First-principles data

CaMgSe2 (space group P4/mmm, #123) | HSE06 | calculated electronic band gap: 2.13 eV
Ga4NAs2Sb (space group I-42m), at 1.5 GPa | PBEsol | atomic volume: 19.9 Å³ per atom
Ga2TaNbO8 (space group Cmmm, #65) | PBEsol | bulk modulus: 203 GPa
AlSiP (space group P3m1, #156), -4.5% biaxial strain in the (0001) plane | r2SCAN | strain energy: 58.65 meV/atom | average in-plane normal stress (+ tensile, − compressive): -10.80 GPa
FeTaF6 (space group Fm-3m, #225) | r2SCAN (remark: doubtful: the run may have ended in a false, metastable or unconverged electronic or spin state) | min. optical phonon freq. at Γ (imag. as negative): -726.2 cm⁻¹
YAgSn2S4 (space group P2/m, #10), -1% uniaxial strain along [001] | DD-r2SCANH | calculated electronic band gap: 1.13 eV
BaCdAl2Si (space group Imm2, #44) | HSE06 | electronic density of states near the Fermi level (within about 0.2 eV): 0.201 states/eV per atom
V6Mo3MnCr2 (space group Cmmm, #65), +2.4% uniaxial strain along [010], other dimensions held | r2SCAN | min. optical phonon freq. at Γ (imag. as negative): 145.6 cm⁻¹
CsErS2 (space group R-3m, #166), -2.4% biaxial strain in the (0001) plane | PBEsol | (0001) out-of-plane strain: 1.406 %
Rh2ZnSi (space group P4/mmm) | HSE06 | calculated electronic band gap: 0.00 eV
Ta2CAs (space group R3m) | PET-MAD-S 1.6 (machine-learned potential) | min. optical phonon freq. at Γ (imag. as negative): 119.6 cm⁻¹
Ga2Al2N3As (space group Cmm2, #35) | r2SCAN+D4 | atomic volume: 13.3 Å³ per atom
Zn2CdHgS3Se (space group Pm, #6), -1.2% biaxial strain in the (001) plane | evGW0@r2SCAN | calculated smallest direct gap: 1.637 eV
half-Heusler TiPtGe | vdW-DF-C09 | calculated electronic band gap: 0.90 eV
In4GaAs4P (space group Imm2) | optB86b-vdW (remark: doubtful: it includes the strain energy of another functional's geometry) | ΔH_mix relative to Ga5As4P (Imm2) and In5As4P (Imm2): 13.78 meV/atom
MgNiO2 (space group Pmmm, #47), -4.5% uniaxial strain along [001] | r2SCAN | calculated electronic band gap: 2.40 eV
Rb2PdSe2 (space group Immm), on the lattice of Cs2PdSe2 | GW (G₀W₀@r2SCAN) | calculated electronic band gap: 2.10 eV
Co4Pd5 (space group I4/mmm, #139) | PBEsol (remark: without LO-TO splitting) | top zone-centre optical mode: 240 cm⁻¹
orthorhombic LaGaO3 (space group Pnma), +4.5% shear strain between [001] and [010] | PBEsol | min. optical phonon freq. at Γ (imag. as negative): 72.91 cm⁻¹
molybdenum | HSE06 | electronic density of states near the Fermi level (within about 0.4 eV): 0.441 states/eV per atom
Ti3VC2N2 (space group P4mm, #99) | PBEsol | bulk modulus: 294 GPa
CsMgZnBO3Br2 (space group R3, #146) | HSE06 | min. optical phonon freq. at Γ (imag. as negative): 33.16 cm⁻¹
InSeS2 (space group P1) | HSE06+D3(BJ) | calculated electronic band gap: 1.64 eV
CaMgPtGe2 (space group I-4m2, #119) | r2SCAN | density: 6.971 g/cm³ | average distance from each atom to its closest neighbor: 2.655 Å | a-axis length: 4.163 Å | unit-cell parameter c: 11.12 Å | average distance from the Ca site to its 16 nearest neighbors: 3.331 Å